DFT results

When CsTlNpF6 in P312 is calculated with DFT (r2SCAN), the magnetisation μ$_{0M}$ is 0.15 T. When the 197Au Mössbauer effect in intermetallic Sr$_{2}$AuZn in Amm2, no. 38 is calculated with DFT (r2SCAN), the Mössbauer quadrupole splitting of gold is 1.96 mm/s, the EFG V$_{zz}$ (Au) is 16.8 ×10²¹ V/m² and the EFG asymmetry parameter η at the Au site is 0.80.